Computed values

Ge<sub>6</sub>Hf<sub>5</sub>Ti<sub>5</sub> (#38) / DFT-r2SCAN / DOS at the Fermi level (SOC included): 0.47 per eV per atom